First-principles data

PtAu2In4 [P-1] by r²SCAN => orbital-resolved DOS at E_F for Pt 5d (eV⁻¹ per Pt atom) 0.22, orbital-resolved DOS at E_F for Au 5d (eV⁻¹ per Au atom) 0.069, orbital-resolved DOS at E_F for In 5s (eV⁻¹ per In atom) 0.10, orbital-resolved DOS at E_F for In 5p (eV⁻¹ per In atom) 0.41
TiMoFe4 [F-43m] by r²SCAN => orbital-resolved DOS at E_F for Ti 3d (eV⁻¹ per Ti atom) 1.00, orbital-resolved DOS at E_F for Mo 4d (eV⁻¹ per Mo atom) 1.94, orbital-resolved DOS at E_F for Fe 3d (eV⁻¹ per Fe atom) 0.60
YCo3P2 [Pmmn] by r²SCAN => orbital-resolved DOS at E_F for Y 4d (eV⁻¹ per Y atom) 0.47, orbital-resolved DOS at E_F for Co 3d (eV⁻¹ per Co atom) 0.56, orbital-resolved DOS at E_F for P 3p (eV⁻¹ per P atom) 0.18
Sn4Sb3Se [Cmmm] by r²SCAN+rVV10 => orbital-resolved DOS at E_F for Sn 5s (eV⁻¹ per Sn atom) 0.13, orbital-resolved DOS at E_F for Sn 5p (eV⁻¹ per Sn atom) 0.21, orbital-resolved DOS at E_F for Sb 5s (eV⁻¹ per Sb atom) 0.025, orbital-resolved DOS at E_F for Sb 5p (eV⁻¹ per Sb atom) 0.35, orbital-resolved DOS at E_F for Se 4p (eV⁻¹ per Se atom) 0.26
CsOsTaO6 [Imma] by r²SCAN => orbital-resolved DOS at E_F for Os 5d (eV⁻¹ per Os atom) 1.92, orbital-resolved DOS at E_F for Ta 5d (eV⁻¹ per Ta atom) 0.13, orbital-resolved DOS at E_F for O 2p (eV⁻¹ per O atom) 0.37
PdSbO4 [Cmmm] by r²SCAN => orbital-resolved DOS at E_F for Pd 4d (eV⁻¹ per Pd atom) 0.53, orbital-resolved DOS at E_F for Sb 5s (eV⁻¹ per Sb atom) 0.033, orbital-resolved DOS at E_F for Sb 5p (eV⁻¹ per Sb atom) 0.024, orbital-resolved DOS at E_F for O 2p (eV⁻¹ per O atom) 0.11
BaIrGa3 [P-1] by r²SCAN => orbital-resolved DOS at E_F for Ba 5d (eV⁻¹ per Ba atom) 0.30, orbital-resolved DOS at E_F for Ir 5d (eV⁻¹ per Ir atom) 0.21, orbital-resolved DOS at E_F for Ga 4s (eV⁻¹ per Ga atom) 0.016, orbital-resolved DOS at E_F for Ga 4p (eV⁻¹ per Ga atom) 0.13
Ca8NiPd2 [Cm] by r²SCAN => orbital-resolved DOS at E_F for Ca 3d (eV⁻¹ per Ca atom) 0.36, orbital-resolved DOS at E_F for Ni 3d (eV⁻¹ per Ni atom) 0.23, orbital-resolved DOS at E_F for Pd 4d (eV⁻¹ per Pd atom) 0.065
Ti2Ni9As [P4/mmm] by r²SCAN => orbital-resolved DOS at E_F for Ti 3d (eV⁻¹ per Ti atom) 0.20, orbital-resolved DOS at E_F for Ni 3d (eV⁻¹ per Ni atom) 0.33, orbital-resolved DOS at E_F for As 4s (eV⁻¹ per As atom) 0.013, orbital-resolved DOS at E_F for As 4p (eV⁻¹ per As atom) 0.62
ScZr6In [P-6m2] by r²SCAN => orbital-resolved DOS at E_F for Sc 3d (eV⁻¹ per Sc atom) 0.36, orbital-resolved DOS at E_F for Zr 4d (eV⁻¹ per Zr atom) 0.48, orbital-resolved DOS at E_F for In 5s (eV⁻¹ per In atom) 0.016, orbital-resolved DOS at E_F for In 5p (eV⁻¹ per In atom) 0.17
ScRuPtZn [Pmmm] by r²SCAN => orbital-resolved DOS at E_F for Sc 3d (eV⁻¹ per Sc atom) 0.25, orbital-resolved DOS at E_F for Ru 4d (eV⁻¹ per Ru atom) 0.69, orbital-resolved DOS at E_F for Pt 5d (eV⁻¹ per Pt atom) 0.15, orbital-resolved DOS at E_F for Zn 3d (eV⁻¹ per Zn atom) 0.018
NiPd [R-3m] by r²SCAN => orbital-resolved DOS at E_F for Ni 3d (eV⁻¹ per Ni atom) 0.39, orbital-resolved DOS at E_F for Pd 4d (eV⁻¹ per Pd atom) 0.40
Co2RhPt3 [Cmmm] by r²SCAN => orbital-resolved DOS at E_F for Co 3d (eV⁻¹ per Co atom) 0.79, orbital-resolved DOS at E_F for Rh 4d (eV⁻¹ per Rh atom) 0.91, orbital-resolved DOS at E_F for Pt 5d (eV⁻¹ per Pt atom) 0.37
CaGeBi [Cmcm] by r²SCAN+rVV10 => orbital-resolved DOS at E_F for Ca 3d (eV⁻¹ per Ca atom) 0.26, orbital-resolved DOS at E_F for Ge 4s (eV⁻¹ per Ge atom) 0.049, orbital-resolved DOS at E_F for Ge 4p (eV⁻¹ per Ge atom) 0.29, orbital-resolved DOS at E_F for Bi 6s (eV⁻¹ per Bi atom) 0.036, orbital-resolved DOS at E_F for Bi 6p (eV⁻¹ per Bi atom) 0.41
Zr3Mn2In3 [P-62m] by r²SCAN => orbital-resolved DOS at E_F for Zr 4d (eV⁻¹ per Zr atom) 0.63, orbital-resolved DOS at E_F for Mn 3d (eV⁻¹ per Mn atom) 0.39, orbital-resolved DOS at E_F for In 5s (eV⁻¹ per In atom) 0.024, orbital-resolved DOS at E_F for In 5p (eV⁻¹ per In atom) 0.21
Zr2Zn7 [R-3m] by r²SCAN => orbital-resolved DOS at E_F for Zr 4d (eV⁻¹ per Zr atom) 1.51, orbital-resolved DOS at E_F for Zn 3d (eV⁻¹ per Zn atom) 0.013
Ca4CuGa3 [Pmm2] by r²SCAN => orbital-resolved DOS at E_F for Ca 3d (eV⁻¹ per Ca atom) 0.41, orbital-resolved DOS at E_F for Cu 3d (eV⁻¹ per Cu atom) 0.097, orbital-resolved DOS at E_F for Ga 4s (eV⁻¹ per Ga atom) 0.021, orbital-resolved DOS at E_F for Ga 4p (eV⁻¹ per Ga atom) 0.66
LiNi2P2 [I4/mmm] by r²SCAN => orbital-resolved DOS at E_F for Ni 3d (eV⁻¹ per Ni atom) 0.69, orbital-resolved DOS at E_F for P 3p (eV⁻¹ per P atom) 0.39
La3Au3Zn8 [Immm] by r²SCAN => orbital-resolved DOS at E_F for La 5d (eV⁻¹ per La atom) 1.21, orbital-resolved DOS at E_F for La 4f (eV⁻¹ per La atom) 0.11, orbital-resolved DOS at E_F for Au 5d (eV⁻¹ per Au atom) 0.077, orbital-resolved DOS at E_F for Zn 3d (eV⁻¹ per Zn atom) 0.010
Cu2TiTe3 [C2/m] by r²SCAN => orbital-resolved DOS at E_F for Cu 3d (eV⁻¹ per Cu atom) 0.007, orbital-resolved DOS at E_F for Ti 3d (eV⁻¹ per Ti atom) 0.14, orbital-resolved DOS at E_F for Te 5s (eV⁻¹ per Te atom) 0.001, orbital-resolved DOS at E_F for Te 5p (eV⁻¹ per Te atom) 0.014
Mn5Pd4Au [P4/mmm] by r²SCAN => orbital-resolved DOS at E_F for Mn 3d (eV⁻¹ per Mn atom) 0.12, orbital-resolved DOS at E_F for Pd 4d (eV⁻¹ per Pd atom) 0.047, orbital-resolved DOS at E_F for Au 5d (eV⁻¹ per Au atom) 0.11
Ca2IrAu3Ga4 [P-4m2] by r²SCAN => orbital-resolved DOS at E_F for Ca 3d (eV⁻¹ per Ca atom) 0.31, orbital-resolved DOS at E_F for Ir 5d (eV⁻¹ per Ir atom) 0.34, orbital-resolved DOS at E_F for Au 5d (eV⁻¹ per Au atom) 0.083, orbital-resolved DOS at E_F for Ga 4s (eV⁻¹ per Ga atom) 0.040, orbital-resolved DOS at E_F for Ga 4p (eV⁻¹ per Ga atom) 0.39
TiFeRuRh [F-43m] by r²SCAN => orbital-resolved DOS at E_F for Ti 3d (eV⁻¹ per Ti atom) 0.32, orbital-resolved DOS at E_F for Fe 3d (eV⁻¹ per Fe atom) 0.25, orbital-resolved DOS at E_F for Ru 4d (eV⁻¹ per Ru atom) 0.092, orbital-resolved DOS at E_F for Rh 4d (eV⁻¹ per Rh atom) 0.091
La2Ni3AgSi4 [P-4m2] by r²SCAN => orbital-resolved DOS at E_F for La 5d (eV⁻¹ per La atom) 0.57, orbital-resolved DOS at E_F for La 4f (eV⁻¹ per La atom) 0.076, orbital-resolved DOS at E_F for Ni 3d (eV⁻¹ per Ni atom) 0.47, orbital-resolved DOS at E_F for Ag 4d (eV⁻¹ per Ag atom) 0.098, orbital-resolved DOS at E_F for Si 3p (eV⁻¹ per Si atom) 0.34